Computed values

| compound | space group | system | theory | remark | result |
|---|---|---|---|---|---|
| antiferrodistortive TiSrO3 | - | Cd-on-Ti substitution, total magnetization (μB): 1 for q = -1, 0 for q = -2 | r²SCAN | one charge is never the lowest (negative U); one charge would lose its carrier to a band; depends on the cell's size; may include a distortion of the host itself; from an extrapolated curve; such barriers missed their lab check, and real ones can be far lower | Marcus barrier height for electron trapping at the defect with charge -1 1.38 eV; classical hole trapping barrier from configuration-coordinate potential energy curves, defect charge -2 before capture 0.13 eV; Marcus barrier height for hole trapping at the defect with charge -2 0.14 eV |
| diamond cubic Si | Fd-3m | Al on Si's site next to interstitial Cr, net spin 4 μB at charge +1 and 5 μB at charge 0 | r²SCAN | such barriers missed their lab check, and real ones can be far lower | Marcus barrier height for electron trapping at the defect with charge +1 1.70 eV; Marcus barrier height for hole trapping at the defect with charge 0 0.03 eV |
| ordered Hf0.5Zr0.5O2 | Pc, monoclinic | interstitial N atom, total magnetization (μB): 1 for q = 0, 0 for q = -1 | r²SCAN | other motions may carry the capture; one vibration describes it poorly; such barriers missed their lab check, and real ones can be far lower | Marcus barrier height for electron trapping at the defect with charge 0 0.17 eV |
| wurtzite ZnO | P63mc, hexagonal | As-on-O substitution, total magnetization (μB): 1 for q = +4, 0 for q = +3 | DD-r²SCAN | it has rearranged away from the named sites; one charge is never the lowest (negative U); the same atoms are lower as another defect; an unsure charge correction; such barriers missed their lab check, and real ones can be far lower | Marcus barrier height for electron trapping at the defect with charge +4 0.54 eV; classical hole trapping barrier from configuration-coordinate potential energy curves, defect charge +3 before capture 0.00 eV; Marcus barrier height for hole trapping at the defect with charge +3 0.00 eV |
| rutile TiO2 | - | Ti vacancy, total magnetization (μB): 1 for q = -3, 0 for q = -4 | HSE06 | one charge is never the lowest (negative U); an unsure charge correction; depends on the cell's size; from an extrapolated curve; such barriers missed their lab check, and real ones can be far lower | Marcus barrier height for electron trapping at the defect with charge -3 0.44 eV |
| bixbyite In2O3 | Ia-3 | Zn on In's site next to a vacancy of In, on the In site with 6 O neighbours at a mean 2.18 Å and the In site with 6 O neighbours at a mean 2.19 Å, net spin 4 μB at charge +2 and 3 μB at charge +1 | DD-r²SCAN | the same atoms are lower as another defect; the spin is unsure; such barriers missed their lab check, and real ones can be far lower | Marcus barrier height for electron trapping at the defect with charge +2 0.46 eV |
| α-quartz SiO2 | P3221 | Sn on Si's site next to a vacancy of Si, net spin 0 μB at charge 0 and 1 μB at charge -1 | DD-r²SCAN | a lower electronic state was found; the same atoms are lower as another defect; the carrier changes its orbital on the way; one vibration describes it poorly; such barriers missed their lab check, and real ones can be far lower | Marcus barrier height for electron trapping at the defect with charge 0 0.28 eV; classical hole trapping barrier from configuration-coordinate potential energy curves, defect charge -1 before capture 0.01 eV; Marcus barrier height for hole trapping at the defect with charge -1 0.01 eV |
| alpha-Al2O3 | R-3c | C on O's site, net spin 0 μB at charge +2 and 1 μB at charge +1 | HSE06 | it has rearranged away from the named sites; a lower electronic state was found; one charge is never the lowest (negative U); the carrier changes its orbital on the way; such barriers missed their lab check, and real ones can be far lower | Marcus barrier height for electron trapping at the defect with charge +2 0.27 eV; classical hole trapping barrier from configuration-coordinate potential energy curves, defect charge +1 before capture 0.11 eV; Marcus barrier height for hole trapping at the defect with charge +1 0.02 eV |